First-principles data

P-3m1 SnSe2(0001) on Fm-3m PbSe(111) was studied in r²SCAN+rVV10 with HSE06 band edges, where its barrier height for holes going from the film to the substrate equals -1.28 eV and its barrier height for electrons going from the substrate to the film equals -0.327 eV.
Within r²SCAN+rVV10, cubic GeTe (100)/cubic GaAs (110) is found to have an ideal work of separation (W_sep) of 0.668 J/m², a shortest interfacial contact distance of 2.52 Å and an interfacial dipole shift of -0.859 eV.
1L phosphorene/VN (100) was studied in r²SCAN+rVV10 with HSE06 band edges (remark: this method failed a lab check: a barrier's change between two contacts, against spectra), where its n-SBH equals 0.254 eV and its p-SBH equals 1.26 eV.
pyrochlore Ca₂Ta₂O₇ (110)/cubic BaSnO₃ (110) was studied in r²SCAN+rVV10, where its ideal work of separation (W_sep) equals 1.12 J/m², its shortest interfacial contact distance equals 1.99 Å and its interfacial dipole shift equals 0.0159 eV.
Within DFT (r2SCAN), LaCuOSe (P4/nmm) is found to have a net spin moment of 0.00 μB per atom.
tetragonal Sn (110)/hexagonal LiPd (101̄1), lattice match 4 was studied in r²SCAN+rVV10, where its ideal work of separation (W_sep) equals 2.04 J/m², its shortest interfacial contact distance equals 2.64 Å and its Φ(film) − Φ(substrate) equals 0.879 eV.
hexagonal InGaO₃ (0001) covered by orthorhombic Ag₂SeO₄ (001) was studied in r²SCAN+rVV10 with HSE06 band edges, where its barrier height for holes going from the film to the substrate equals 0.0423 eV and its barrier height for electrons going from the substrate to the film equals -1.22 eV.
GaNbTi₂ (Cmcm) was studied in DFT (r2SCAN), where its volume per atom equals 16.4 Å³ per atom.
hexagonal InGaO₃ (101̄2) covered by orthorhombic P (010) was studied in r²SCAN+rVV10 with HSE06 band edges, where its barrier height for holes going from the film to the substrate equals 3.63 eV and its barrier height for electrons going from the substrate to the film equals 0.730 eV.
Within r²SCAN+rVV10 with HSE06 band edges, P42/mnm TaO2(100) on Pnma LaBO3(011), fit 2 (remark: this method failed a lab check: a barrier's change between two metals on one substrate) is found to have an n-SBH of 4.63 eV and a p-SBH of 2.10 eV.
InAlP₂ (001) covered by MnSi was studied in r²SCAN with HSE06 band edges (remark: this method failed a lab check: a barrier's change between two contacts on one III–V crystal; this method failed a lab check: a barrier's change between two nitrides or other such compounds on Si or Ge), where its n-SBH equals 1.27 eV and its p-SBH equals 0.958 eV.
hexagonal Re (101̄1)/monoclinic SrAl₄O₇ (110), lattice match 2 was studied in r²SCAN+rVV10, where its shortest interfacial contact distance equals 1.95 Å and its interfacial dipole shift equals 2.18 eV.
Within r²SCAN+rVV10, cubic TiN (100)/monoclinic BiO₂ (111̄) is found to have a shortest interfacial contact distance of 1.69 Å and an interfacial dipole shift of -2.51 eV.
Nb₃Ta in contact with Al₂O₃ was studied in DFT (r2SCAN) (remark: a learned potential made the glass), where its workfunction of the detached gate metal equals 3.77 eV and its rigid work of separation equals 2.80 J/m².
Within a dielectric-dependent hybrid+SOC, the AgNbO₃/BiGaₓSc₁₋ₓO₃ (x = 0.5) heterojunction on a (001) BiGa₀.₅Sc₀.₅O₃ substrate (remark: this method failed a lab check: barrier for electrons) is found to have a barrier height for electrons going from the first layer to the second layer of 1.02 eV.
Within r²SCAN+rVV10 with HSE06 band edges, brownmillerite-type Ca₂Al₂O₅ (010) covered by HfO₂ (010) [Pbca] is found to have a barrier height for holes going from the film to the substrate of -0.0941 eV and a barrier height for electrons going from the substrate to the film of 0.627 eV.
monoclinic MoO₂ (010)/trigonal AgScSe₂ (101̄2) was studied in r²SCAN+rVV10, where its shortest interfacial contact distance equals 1.99 Å and its interfacial dipole shift equals 0.876 eV.
Within r²SCAN+rVV10 with HSE06 band edges, tetragonal CuAlSe₂ (110) covered by cubic MnSe (100) is found to have a barrier height for holes going from the film to the substrate of -0.00239 eV and a barrier height for electrons going from the substrate to the film of -0.115 eV.
Cmcm BaZnOS(110) on I-42d AgInSe2(101) was studied in r²SCAN+rVV10 with HSE06 band edges, where its barrier height for holes going from the film to the substrate equals -0.250 eV and its barrier height for electrons going from the substrate to the film equals 2.25 eV.
Within r²SCAN+rVV10, P4/nmm SmSF(001) on Fd-3m Si(111), fit 3 is found to have a shortest interfacial contact distance of 2.25 Å.
Cmcm ZrSi2(010) on P-3c1 Mg4Nb2O9(0001) was studied in r²SCAN+rVV10 (remark: this method failed a lab check: work of separation), where its ideal work of separation (W_sep) equals 1.07 J/m².
Within r²SCAN+rVV10, orthorhombic Na₂PtO₂ (001)/monoclinic Ga₂O₃ (100) is found to have an ideal work of separation (W_sep) of 1.10 J/m², a shortest interfacial contact distance of 1.99 Å and an interfacial dipole shift of -1.90 eV.
cubic GaAs (110) covered by orthorhombic Sr₃Sn₂O₇ (100), lattice match 2 was studied in r²SCAN+rVV10 with HSE06 band edges, where its barrier height for holes going from the film to the substrate equals -2.21 eV and its barrier height for electrons going from the substrate to the film equals 0.612 eV.
Within r²SCAN+rVV10 with HSE06 band edges, F-43m InSb(110) on Ia-3 La2O3(110) is found to have a barrier height for holes going from the film to the substrate of 2.03 eV and a barrier height for electrons going from the substrate to the film of -2.79 eV.